DFT results

crystal; space group; theory; computed band-gap energy [eV]
Mg₉HgAl₄Se₁₆; C2; HSE06; 2.7
SrLaHfTaO₇; Imma; r²SCAN; 4.2